DFT results

According to DFT (r2SCAN), zinc at the magnesium position in Ga<sub>2</sub>MgNb (No. 123) (on 1 of 8 sublattice sites) has a DOS within ~0.4 eV of E<sub>F</sub> of 0.476 states/eV per atom. According to hybrid DFT (HSE06), Ru substituting for Mo in gamma-MoC (P-6m2) (1 in 18) has a DOS within ~0.4 eV of E<sub>F</sub> of 0.134 states/eV per atom. According to WC, GaOSr<sub>3</sub> (No. 221) has a DOS within ~0.4 eV of E<sub>F</sub> of 0.701 states/eV per atom. According to DFT (PBEsol), palladium at the platinum position in Pt<sub>3</sub>Rh (No. 221) (16.7% Pd-doped) has a DOS within ~0.4 eV of E<sub>F</sub> of 1.576 states/eV per atom. At the r²SCAN+SOC level, a neutral gallium antisite on the hafnium site (next to 10 Cu, 2 Ga and 2 Hf) in Cu<sub>3</sub>GaHf<sub>2</sub> (No. 69) (36-atom supercell) shows a DOS within ~0.4 eV of E<sub>F</sub> of 0.601 states/eV per atom. According to vdW-DF2, gold at the copper position in CuGa<sub>2</sub>Pd<sub>3</sub> (No. 123) (on 1 of 4 sublattice sites) has a DOS within ~0.4 eV of E<sub>F</sub> of 0.370 states/eV per atom. According to DFT (r2SCAN), a neutral platinum antisite on the tellurium site in Pt<sub>2</sub>S<sub>2</sub>SeTe (No. 10) (24-atom supercell) has a DOS within ~0.4 eV of E<sub>F</sub> of 0.114 states/eV per atom. According to DFT (r2SCAN), zinc at the gallium position in AuGaPd<sub>2</sub>Sc<sub>4</sub> (No. 166) (on 1 of 4 sublattice sites) has a DOS within ~0.4 eV of E<sub>F</sub> of 0.654 states/eV per atom. At the HISS level, Ba<sub>2</sub>Ga<sub>3</sub>InMg<sub>4</sub> (No. 115) shows a DOS within ~0.4 eV of E<sub>F</sub> of 0.512 states/eV per atom. At the DFT (r2SCAN) level, nickel at the platinum position in Ge<sub>4</sub>Pd<sub>2</sub>Pt (No. 166) (on 1 of 4 sublattice sites) shows a DOS within ~0.4 eV of E<sub>F</sub> of 0.359 states/eV per atom. According to r²SCAN+D3(BJ), chlorine at the selenium position (site 6 of 6) in Se<sub>6</sub>TaTe<sub>2</sub>W<sub>3</sub> (No. 156) (on 1 of 18 sublattice sites) (remark: doubtful) has a DOS within ~0.4 eV of E<sub>F</sub> of 0.348 states/eV per atom. At the MS1 level, InScTe<sub>2</sub> (No. 160) shows a DOS within ~0.4 eV of E<sub>F</sub> of 0.222 states/eV per atom. At the hybrid DFT (HSE06) level, tin at the aluminum position (site 1 of 4) in Al<sub>4</sub>Cu<sub>5</sub>Ni (No. 156) (25% Sn-doped) (remark: doubtful: the cells may be in different spin or electronic states, so their differences needn't come from the stated change) shows a DOS within ~0.4 eV of E<sub>F</sub> of 0.285 states/eV per atom. According to hybrid DFT (HSE06), nickel at the palladium position (site 3 of 4) in keithconnite (Pd<sub>20</sub>Te<sub>7</sub>) (on 1 of 20 sublattice sites) has a DOS within ~0.4 eV of E<sub>F</sub> of 0.331 states/eV per atom. At the r²SCAN+rVV10 level, a neutral gold vacancy defect (6-fold site) in Au<sub>4</sub>PdSr (No. 187) (36-atom supercell) (remark: doubtful) shows a DOS within ~0.4 eV of E<sub>F</sub> of 0.237 states/eV per atom. At the BEEF-vdW level, a neutral platinum vacancy defect (site 3 of 5) in CrMoPt<sub>14</sub> (No. 123) (32-atom supercell) shows a DOS within ~0.4 eV of E<sub>F</sub> of 1.210 states/eV per atom, a DOS spin polarization near E<sub>F</sub> of 13.34 % and a largest on-site spin moment of 2.797 Bohr magnetons.